According to rev-vdW-DF2//r2SCAN+rVV10, the reaction O-SiH2(NEt2)* + NH2 → O-SiH2(NEtCHMe)* + NH3 (hydrogen abstraction by a radical; following O-H* + SiH2(NEt2)2 → O-SiH2(NEt2)* + HNEt2; the grafted Si is bonded to one O of the surface) on hydroxylated α-cristobalite SiO2(101) (single silanols, 4.9 OH/nm²) (computational cell spanning 1.63 nm^2) (remark: not checked against measurements; depends by tenths of an eV on whether the radical is hydrogen-bonded; depends on whether the radical takes a hydrogen bond) has an activation barrier (from the adsorbed state) of -0.03 eV, a transition-state energy (relative to the separated reactants) of -0.22 eV, a reverse barrier (from the adsorbed products) of 0.69 eV and an overall barrier (largest rise from any state to a later one, desorption included) of 0.16 eV.
At the DFT (r2SCAN) level, the (110) antiphase boundary in BAs [F-43m, #216] (after lateral rigid-body translation from the ideal structure, 2% in-plane biaxial tensile strain) (remark: not checked against measurements) shows a fault energy of 274 mJ/m².